We ran r2SCAN (VASP) on substitutional Cu on the Al sublattice at an anti-phase boundary on (111) in Al<sub>3</sub>Sc in Pm-3m, No. 221 (displacement vector 1/2[1-10]) and found that its Bader charge of Cu (on the site nearest the fault plane) is -1.0 e, its shortest Cu-Al distance (on the site nearest the fault plane) is 2.750 Å, its displacement of Cu off its site (on the site nearest the fault plane) is 0.06 Å, its Bader charge of Cu (far from the fault) is -0.9 e, its shortest Cu-Al distance (far from the fault) is 2.818 Å and its displacement of Cu off its site (far from the fault) is 0.00 Å.
When an O vacancy near the interface of SiO2 on the polar faces of 4H-SiC (3.8 Å into the amorphous SiO2 from interface 2, the C face, (000-1), of 4H-SiC against SiO2, at a site bonded to 2 Si, Fermi level at the VBM of 4H-SiC, against O2 molecules) is calculated with DFT-r2SCAN (remark: one site in one model; not checked against measurements), the formation energy (charge +2) is 4.72 eV, the formation energy (charge +1) is 6.27 eV and the formation energy (charge 0) is 6.61 eV.